(001)-oriented Hf2Zr3C2N3 surface (space group I4/mmm, No. 139), 11.4 Å film | DFT-r2SCAN | density of states within about 0.2 eV of the Fermi level: 0.330 states/eV per atom
Mg3Pt4Zn (space group C2/m), In substituting for Mg (next to 8 Pt and 4 Zn), 1 in 12 | PET-MAD-S 1.6 (machine-learned potential) | substitution energy: 0.9 eV
PtAgBi2O6 (space group R3), neutral O vacancy (4-fold site), 30-atom cell, from the pure elements | DFT-r2SCAN | formation energy: 1.6 eV
MnPtF6 (space group R-3), (10-10) surface, 7.6 Å film | PBEsol+DMFT (remark: not the ground state) | largest lasting moment of a d shell in the paramagnet: 4.841 μB | largest instantaneous moment of a d shell: 4.858 μB
RhCoZnSn (space group F-43m, No. 216) | PBEsol+DMFT | largest lasting moment of a d shell in the paramagnet: 0.357 μB | largest instantaneous moment of a d shell: 1.378 μB | mass enhancement of the quasiparticles: 1.527
AgLuTe2 (space group P-3m1, No. 164) | DFT-PBEsol | volume: 26 Å³/atom
Ge2SSe (space group P3m1), neutral Ge vacancy (site 5 of 6), 48-atom cell, from the pure elements | DFT (LDA) (remark: doubtful: it includes the strain energy of another functional's geometry) | formation energy: 0.4 eV
Al3BP3As (space group Pmm2, No. 25), tin-for-phosphorus substitution (next to 2 Al and 2 B), 1 in 12 | DFT-HSE06 | lattice constant a: 3.743 Å | lattice constant b: 7.457 Å | lattice constant c: 5.440 Å | mean distance from the doped site to its 4 nearest neighbours: 2.489 Å | change in volume per atom: 2.349 %
Cu2CrS4 (space group I-42m), sheet, 1 layer | r2SCAN-L | electron affinity: 5.1 eV
Ag4Sn2Se5 (space group P-1), P substituting for Se (next to 6 Sn), 1 in 15 | DFT-HSE06 | density of states within about 0.4 eV of the Fermi level: 0.405 states/eV per atom
Hf5Ta2C7 (space group C2/m, No. 12), boron-for-carbon substitution (site 4 of 4), 1 in 21 | BEEF-vdW (remark: doubtful: it includes the strain energy of another functional's geometry) | substitution energy: 1.1 eV
Sr2MgZn (space group P4/mmm), (110) surface, 11.0 Å film | DFT-HSE06 | theoretical band gap: 0.0 eV
ScAgSe2 (space group P-3m1, No. 164) | DFT-HSE06 | theoretical band gap: 1.5 eV
(010)-oriented Ti3Ru surface (space group Cmcm, No. 63), 17.7 Å film | DFT-r2SCAN | density of states within about 0.2 eV of the Fermi level: 0.914 states/eV per atom
Ta3Mo5 (space group I4mm, No. 107) | r2SCAN+SOC (remark: doubtful: it includes the strain energy of another functional's geometry) | formation energy: -0.1 eV/atom
(11-20)-oriented YCuSi surface (space group P63/mmc, No. 194), 10.2 Å film | DFT (LDA) | work function: 4.2 eV
selenium dioxide (SeO2) (space group P212121, No. 19) | DFT (LDA) | theoretical widest gap near the Fermi level: 3.363 eV | theoretical gap between filled and empty levels: 3.363 eV
CoNi3Cu4 (space group R3m, No. 160) | DFT-PBEsol | density of states within about 0.2 eV of the Fermi level: 0.989 states/eV per atom | spin polarisation near the Fermi level: -53.58 % | largest spin moment on one atom: 1.604 μB
ZrS2Br2, neutral S vacancy (site 1 of 2) in a sheet, 30-atom cell | HISS (remark: doubtful) | electron affinity: 4.4 eV
Sr2ZrPbO6 (space group P21/c), La substituting for Zr, 1 in 4 | DFT-r2SCAN | substitution energy: 4.2 eV
HfGeN2O (space group Cc, No. 9) | DFT-r2SCAN | electron effective mass: 0.61 m_e
Y2AuZn (space group Fm-3m, No. 225) | DFT (LDA) | density of states within about 0.2 eV of the Fermi level: 0.760 states/eV per atom
AuCuSnBi (space group P3m1, No. 156) | PET-MAD-S 1.6 (machine-learned potential) (remark: without LO-TO splitting) | highest zone-center phonon: 183 cm-1
SrAg2SnS3Se (space group P1, No. 1), indium-for-tin substitution, 1 in 4 | PET-OMat-S (machine-learned potential) | substitution energy: -0.2 eV
(110)-oriented Sc3Ru2Cu surface (space group P4/mmm, No. 123), 4.5 Å film | DFT-r2SCAN | surface energy: 1.8 J/m2
(001)-oriented AuAl surface (space group P4/nmm, No. 129), 10.5 Å film | DFT-r2SCAN (remark: doubtful) | work function: 4.2 eV
(010)-oriented Rh5Al surface (space group Cmmm, No. 65), 11.4 Å film | DFT-PBEsol | density of states within about 0.2 eV of the Fermi level: 1.180 states/eV per atom
(101)-oriented PdNi2Al3 surface (space group P4/mmm, No. 123), 11.1 Å film | DFT-PBEsol | density of states within about 0.2 eV of the Fermi level: 0.471 states/eV per atom
Mn2CoAl (space group P4mm, No. 99), iron-for-cobalt substitution, 1 in 8 | DFT-r2SCAN | substitution energy: 0.8 eV
Y2Ag2Mg2Ga (space group Cm, No. 8) | DFT-r2SCAN | bulk modulus: 66 GPa
SrLaAs2O8 (space group I-4, No. 82), tin-for-arsenic substitution (site 1 of 2), 1 in 4 | DFT-PBEsol | density of states within about 0.4 eV of the Fermi level: 0.849 states/eV per atom
Ti2Ru4PtAl3 (space group R3m), (11-20) surface, 4.3 Å film | HSE12 (remark: doubtful: it includes the strain energy of another functional's geometry) | surface energy: 2.7 J/m2